- NaYC<sub>2</sub>N<sub>4</sub> (space group Pbcn, No. 60): r2SCAN meta-GGA ΔE<sub>f</sub> -0.87 eV per atom